Computed values

We ran ωB97M-V//ωB97X-D3(BJ) on the product complex of the gas-phase ligand exchange MoCl4 + AlH3 → MoHCl3 + AlH2Cl (triplet) (remark: not checked against measurements) and found that its enthalpy at 298 K with respect to the infinitely separated reactants is -171.6 kJ/mol.